At the r²SCAN level, cobalt (Fd-3m) shows an average DOS within approximately ±0.2 eV of the Fermi level of 0.749 states/eV per atom, an electron spin polarization in an energy window around EF of -68.30 % and a largest single-site spin moment (m_max) of 1.959 Bohr magnetons. Experimentally, Co (phase not stated) has an ordered moment of 1.71 μB (for Co, net of 3d and 4s parts, neutron diffraction).

At the TPSS level, GaB₃N₃Sb (Pmm2) shows an average DOS within approximately ±0.2 eV of the Fermi level of 0.124 states/eV per atom.